Computed values

compound; symmetry; functional; compression modulus [GPa]
Cu3Be2O5; P42/mmc; r2SCAN+U; 187